Calculated properties

Calculations on Rb4NaAgLi2Te4 (I-42m) with DFT-PBEsol yield a bulk modulus K of 20 GPa. Calculations on IrTa (I4<sub>1</sub>/amd, no. 141) with PET-OMat-S (machine-learned potential) yield a bulk modulus K of 267 GPa. Calculations on YSc<sub>3</sub>GeBiTe<sub>2</sub> (Pm, no. 6) with DFT-r2SCAN yield a bulk modulus K of 66 GPa. With DFT-r2SCAN, we obtain for Lu<sub>3</sub>YSi<sub>4</sub> (Cm, no. 8) a bulk modulus K of 99 GPa. With DFT-HSE06, we obtain for Ga<sub>2</sub>In<sub>2</sub>PdSr (Cmc2<sub>1</sub>, no. 36) a bulk modulus K of 55 GPa. With PET-OMAD-S (machine-learned potential), we obtain for SnPb2CdTe4 (P2/m) a bulk modulus K of 44 GPa. With DFT-r2SCAN, we obtain for FeCa<sub>3</sub>O (Pm-3m, no. 221) a bulk modulus K of 48 GPa. Calculations on Ti4VN4 (I4/m) with SevenNet-l3i5 (machine-learned potential) yield a bulk modulus K of 240 GPa. Calculations on Al<sub>8</sub>Mo<sub>2</sub>W (C2/m, no. 12) with DFT-PBEsol yield a bulk modulus K of 153 GPa. With PET-MAD-S 1.6 (machine-learned potential), we obtain for MoNb<sub>2</sub>HfC<sub>4</sub> (C2/m, no. 12) a bulk modulus K of 282 GPa. With DFT-PBEsol, we obtain for TaKN<sub>2</sub> (I-42d, no. 122) a bulk modulus K of 57 GPa. With DFT-HSE06, we obtain for LaAl3S6 (R3) a bulk modulus K of 80 GPa. Calculations on Li9Sb2As (Immm) with DFT-PBEsol yield a bulk modulus K of 35 GPa. With PET-OMAD-S (machine-learned potential), we obtain for Pd<sub>2</sub>La<sub>2</sub>Ca (P4/mbm, no. 127) a bulk modulus K of 56 GPa. Calculations on Zn<sub>4</sub>Au<sub>2</sub>EuSrGe<sub>2</sub> (Amm2, no. 38) with MACE-MPA-0 (machine-learned potential) yield a bulk modulus K of 65 GPa. Calculations on ScFeSi (P4/nmm) with PET-OMat-S (machine-learned potential) yield a bulk modulus K of 108 GPa. Calculations on RhSc<sub>3</sub>Y<sub>3</sub>Si<sub>2</sub> (P-62m, no. 189) with PET-OMAD-S (machine-learned potential) yield a bulk modulus K of 76 GPa. Calculations on InS (C2/m, no. 12) with r2SCAN+D3(BJ) yield a bulk modulus K of 31 GPa. With SevenNet-0 (machine-learned potential), we obtain for VMn<sub>2</sub>B<sub>4</sub> (P1, no. 1) a bulk modulus K of 211 GPa. With DFT-PBEsol, we obtain for Fe<sub>4</sub>Mn<sub>3</sub> (I4mm, no. 107) (remark: doubtful) a bulk modulus K of 211 GPa. With DFT-r2SCAN, we obtain for ZnCd<sub>3</sub>S<sub>3</sub>Te (Pm, no. 6) a bulk modulus K of 58 GPa. Calculations on Ti4InGeC2 (P-6m2) with SevenNet-0 (machine-learned potential) yield a bulk modulus K of 135 GPa. With PET-OMAD-S+D3(BJ) (machine-learned potential), we obtain for Ge<sub>2</sub>PtS<sub>2</sub>Te<sub>2</sub> (C2/m, no. 12) (remark: doubtful: it relaxed to a cell whose proportions differ from the given one's by over 8%) a bulk modulus K of 49 GPa. Calculations on Fe3Co6NiPd5 (Cm) with MACE-MPA-0 (machine-learned potential) yield a bulk modulus K of 166 GPa.